- HgP2 [P43212], (001) surface, 19.6 Å film: r2SCAN+SOC (remark: doubtful: it includes the strain energy of another functional's geometry) γ_surf 0.4 J m-2
- BaPd2SnSb (100) surface [P4/nmm, tetragonal], slab thickness = 9.3 Å: MS-PBEl (remark: doubtful: it includes the strain energy of another functional's geometry) γ_surf 0.7 J m-2
- CrNi4 (110) surface [I4/m, tetragonal], slab thickness = 11.7 Å: r²SCAN γ_surf 2.9 J m-2
- Ba2VO4 (001) surface [I4/mmm, tetragonal], slab thickness = 19.9 Å: MS0 (remark: doubtful: it includes the strain energy of another functional's geometry) γ_surf 0.3 J m-2
- Ti4MoIr5 [P4/mmm], (110) surface, 6.1 Å film: PBEsol γ_surf 2.7 J m-2
- Hf4SnGe (101) surface [P4/mcc, tetragonal], slab thickness = 4.2 Å: PBEsol γ_surf 1.8 J m-2
- Pd2AuZn (110) surface [Fm-3m, cubic], slab thickness = 11.0 Å: HSE06 (remark: doubtful: it includes the strain energy of another functional's geometry) γ_surf 1.1 J m-2
- HgAsP (11-20) surface [R3m, rhombohedral], slab thickness = 7.0 Å: PBEsol γ_surf 0.4 J m-2
- NaSnF2Br (010) surface [P2_1/m, monoclinic], slab thickness = 8.1 Å: PBEsol γ_surf 0.2 J m-2
- NaCaP (110) surface [F-43m, cubic], slab thickness = 19.0 Å: PBEsol γ_surf 0.6 J m-2
- NbRh [P21/m], (010) surface, 6.8 Å film: MACE-MPA-0 (machine-learned potential) γ_surf 2.0 J m-2
- TiTaMo2 (110) surface [P4mm, tetragonal], slab thickness = 4.4 Å: PET-OMat-S (machine-learned potential) γ_surf 2.3 J m-2
- CsLiPbSe2 (100) surface [C2/m, monoclinic], slab thickness = 7.6 Å: r²SCAN γ_surf 0.1 J m-2
- NiAg2Al5 (11-20) surface [R3m, rhombohedral], slab thickness = 4.3 Å: HSE12 (remark: doubtful: it includes the strain energy of another functional's geometry) γ_surf 0.9 J m-2
- CaAu2AgAl2 (11-20) surface [P-3m1, trigonal], slab thickness = 8.9 Å: r²SCAN γ_surf 1.1 J m-2
- TiV2C2 [R-3m], (11-20) surface, 5.9 Å film: HSE06 (remark: doubtful: it includes the strain energy of another functional's geometry) γ_surf 3.5 J m-2
- BaPb3 (0001) surface [R-3m, rhombohedral], slab thickness = 14.3 Å: r²SCAN γ_surf 0.4 J m-2
- Ir2InGa (110) surface [P4/mmm, tetragonal], slab thickness = 12.6 Å: HSE06 (remark: doubtful: it includes the strain energy of another functional's geometry) γ_surf 1.8 J m-2
- FeGaGe [Fddd], (010) surface, 4.3 Å film: r²SCAN γ_surf 1.0 J m-2
- Ba2SrCa [P4mm], (110) surface, 10.1 Å film: r²SCAN γ_surf 0.4 J m-2
- La4In2O (100) surface [I4/mmm, tetragonal], slab thickness = 4.9 Å: r²SCAN γ_surf 0.8 J m-2
- K2SnBr4 (100) surface [C2/m, monoclinic], slab thickness = 18.6 Å: N12 (remark: doubtful: it includes the strain energy of another functional's geometry) γ_surf 0.1 J m-2
- WP4 (001) surface [C2/c, monoclinic], slab thickness = 5.4 Å: PBEsol γ_surf 1.2 J m-2
- Rb3AuSn4 (100) surface [Pmmn, orthorhombic], slab thickness = 10.6 Å: MACE-MPA-0+D3(BJ) (machine-learned potential) γ_surf 0.3 J m-2
- In3Al2Sb5 [Imm2], (100) surface, 4.5 Å film: PET-OMat-S (machine-learned potential) γ_surf 0.4 J m-2
- PtPd6Ag2 (100) surface [C2/m, monoclinic], slab thickness = 16.6 Å: TM (remark: doubtful: it includes the strain energy of another functional's geometry) γ_surf 1.9 J m-2
- Ba2IrNiZn6 (11-20) surface [R-3m, rhombohedral], slab thickness = 6.6 Å: r2SCAN+rVV10 (remark: doubtful: it includes the strain energy of another functional's geometry) γ_surf 1.2 J m-2
- Co2Ni3Al2 (100) surface [C2/m, monoclinic], slab thickness = 3.7 Å: HSE06 (remark: doubtful: it includes the strain energy of another functional's geometry) γ_surf 2.0 J m-2
- LaScAgGa (110) surface [F-43m, cubic], slab thickness = 12.6 Å: r²SCAN γ_surf 0.9 J m-2
- NpCu2Ge2 (100) surface [I4/mmm, tetragonal], slab thickness = 4.0 Å: MACE-MPA-0 (machine-learned potential) γ_surf 1.2 J m-2
- BaNiGa2 (001) surface [Cmcm, orthorhombic], slab thickness = 10.6 Å: HSE06 (remark: doubtful: it includes the strain energy of another functional's geometry) γ_surf 0.9 J m-2
- CaIr2Sn2 (110) surface [P4/nmm, tetragonal], slab thickness = 8.7 Å: PET-MAD-S 1.6 (machine-learned potential) γ_surf 1.1 J m-2